r2SCAN+rVV10 predicts that the reaction Hf-O + H2 → Hf-H + H-O of one molecule with one Hf-O bond in HfAl₂O₅ in the amorphous state (reaction product at a typical 2 Å bond, attacked Hf 7-fold coordinated by O, leaving O bound to 1 Al and 2 Hf at 103° and 121° to the bond) (remark: a learned potential made the glass; the attacked bond doesn't fully break) has a net Bader charge of the hafnium atom under attack of 2.50 e, a net Bader charge on the departing O of -1.41 e, a QTAIM charge of the molecule's attacking H atom of -0.50 e and a net Bader charge on the transferring H of 0.63 e.

RPBE on r2SCAN geometries predicts that the recoil ejection of SiO from the surface of initially bare β-Si3N4(10-10), then modified (2 N replaced by 3 O: 3.0 per nm²) (kick along the outward normal to the group SiO as a whole with ligands that it shared with its neighbours, which has 2 Si-N, 1 Si-O and 1 O-Si bonds to the surface and whose Si lies 0.88 Å below the highest atom, 1.32 nm² cell at 0 K) (remark: not checked against measurements) has an unrelaxed removal energy of neutral SiO (all atoms fixed) of 11.93 eV.

RPBE//r2SCAN+rVV10 gives the reaction O-H* + O-Ti(C5H5)(NMe2)2* → (O)2Ti(C5H5)(NMe2)* + HNMe2 (later ligand exchange; following O-H* + TiCp(NMe2)3 → O-Ti(C5H5)(NMe2)2* + HNMe2; the grafted Ti is bonded to one O of the surface) on amorphous SiO2 with 4.1 OH per nm² (1.45 nm² cell) (remark: not checked against measurements; one patch of a glass that a learned potential made) an energy of the separated products relative to the initial state of -0.65 eV, a reaction energy to separated products at the most favourable site found of -0.67 eV, a reaction energy to the bound products, pre-desorption of -0.16 eV and a desorption energy E_des of the gaseous product of -0.50 eV.

r2SCAN+rVV10 predicts that the etch step F2(g) → F (on a further Ge) + F (on the site's neighbour Ge and the site's own Ge), with the surface's Ge-Ge (the named bond) parted (the first reaction of F2 near the Ge-Ge back bond of (*Ge)2GeF2; once the site has reacted with 1 HF) on H-terminated Ge(111) (one H per surface Ge atom) (lateral cell size: 1.25 nm²) (remark: not checked against measurements) has an adsorption energy of the pre-reaction complex (negative if exothermic) of -0.16 eV and an E(product) − E(separated reactants) of -4.56 eV.

HSE06 predicts that Mn on Al's site in Ga3AlP4 [P-43m] (an ordered alloy) (remark: this method missed its lab check) has a q_min (lowest stable charge state) of -1 e.

r2SCAN+rVV10//rev-vdW-DF2 gives SiHI2 adsorbed on Si-terminated Mo3Si(110) precovered with 3.0 CO per nm² (1.35 nm² cell) (remark: the same calculation in rev-vdW-DF2 missed its lab check on clean surfaces) an energy of formation from HI(g), SiH₄(g) and H₂(g) of -3.34 eV.

r2SCAN gives Al₃Ni₂ [P3̄m1] (D513, (112̄0) plane sheared toward [0001], other stresses relaxed) (remark: the indices depend on the axes' setting, which may be turned 180° about c from the usual one) a normal strain εn across the shear plane at γ = 1.4% of 0.0 %, a normal strain εn across the shear plane at γ = 3.5% of 0.1 %, a normal strain εn across the shear plane at γ = 7% of 0.3 %, a normal strain εn across the shear plane at γ = 10.5% of 0.7 %, a normal strain εn across the shear plane at γ = 14% of 1.2 % and a normal strain εn across the shear plane at γ = 17.5% of 1.8 %.

HISS predicts that Ge on Hf's site in HfSiO4 [I41/amd] (net spin 1 μB at charge +1 and 0 μB at charge 0) (remark: such values missed their lab check) has an Eem^vert (e⁻ capture, initial q = +1) of 5.60 eV and a vertical photoionization energy for hole emission from charge state +1 of 2.61 eV.

r2SCAN+rVV10 gives the band of the Hf-O stretch of OH bonded to three Hf (mixed with the symmetric Hf-O stretch of OH bonded to two Hf; the higher in wavenumber of 2 such; one mode per cell) at the reacting site before the step O-H* + O-HfCl3* → (O)2HfCl2* + HCl (earlier: HfCl4 binds at O-H and loses Cl as HCl; one surface proton had also moved) on hydroxylated (001)-oriented monoclinic HfO₂ surface with 7.6 × 10¹⁴ bridging OH/cm² (slab model with a cell area of 1.1 nm²) (remark: less sure, as it couples to atoms that were held) a weight of the assigned motion in the band of 29 %.

LDA predicts that polar orthorhombic (Pca21) HfO₂ with In on 6.25% of the cation sites and compensating vacancies on 1.56% of the O sites ((111) film, +2% biaxial strain, one Hf₃₀In₂O₆₃ SQS, lowest-barrier unconstrained switching path found, 32 f.u.) (remark: not checked against measurements) has a polarization reversal barrier of 28.3 meV per formula unit.

PBEsol at r2SCAN's lattice gives a F atom occupying a N lattice site next to a Li atom occupying a Ga lattice site in GaN (charge state 0, Cs symmetry) a ⟨d(Li–N)⟩ (defect Li, 3 neighbors, 72-site cell, 1 k-point) of 1.973 Å and a ⟨d(F–Ga)⟩ (defect F, 3 neighbors, 72-site cell, 1 k-point) of 2.141 Å.

PBEsol on HSE06 geometries gives a Si atom occupying an Al lattice site next to a Si atom occupying an Al lattice site in sapphire (Al₂O₃) (charge +1, spin 1/2, about C1 symmetry, nucleus: Al with 6 O at 1.84 to 1.98 Å, 3.36 Å from the atom with the most spin) (remark: this charge is never the stable one) a ²⁷Al quadrupolar coupling constant of 2.67 MHz and a net spin within the atom's Voronoi cell of 0.006 electrons.

optB88-vdW//rev-vdW-DF2 predicts that cleavage of SiCl₄* into SiCl₃* + Cl* on a TaSi₂(101̄2) slab terminated by Si and pre-covered by 6.5 CH₃ per nm² (periodic surface cell of 1.53 square nanometres) (remark: the same calculation in rev-vdW-DF2 missed its lab check on clean surfaces' barriers; the surface itself rearranges; the barrier may be too low, as DFT didn't follow the whole path) has an Ea from the adsorbed reactant of 0.68 eV and an ETS relative to the gas-phase reactant of 0.18 eV.

optB88-vdW//rev-vdW-DF2 gives CHOH adsorbed on Ru(0001) precovered with 4.9 C2H5 per nm² (1.02 nm² cell) (remark: the same calculation in rev-vdW-DF2 missed its lab check on clean surfaces; the layer rearranges into a higher form than its reference, and a lower one may exist; an adsorbed state may be short-lived; the layer has a lower arrangement that the search missed; the search may have missed a lower arrangement of the layer) an energy of formation from CH₄(g), H₂O(g) and H₂(g) of 1.51 eV and an adsorption energy relative to that on the clean surface (positive = destabilized) of 0.34 eV.

r2SCAN-D4//ωB97X-D3(BJ) gives the gas-phase ligand exchange InCl3 + BBr3 → InBrCl2 + BBr2Cl (remark: not checked against measurements) a singlet TS enthalpy at 298 K with respect to the isolated reactants (step 2 of 2) of -36.9 kJ mol⁻¹.

HSE06 gives a Sb atom occupying a Si lattice site in N₂OSi₂ [Cmc2₁] (N↑ − N↓ equivalent to 0 μB at q = +1 and 1 μB at q = 0) (remark: such energies were too low in their lab check) an Eem^vert (e⁻ capture, initial q = +1) of 1.73 eV, a vertical absorption energy for exciting an electron from the defect at charge 0 to the conduction band of 5.20 eV, a vertical emission energy for recombination of a valence band hole with the defect in charge state 0 of 1.40 eV and a vertical photoionization energy for hole emission from charge state +1 of 4.86 eV.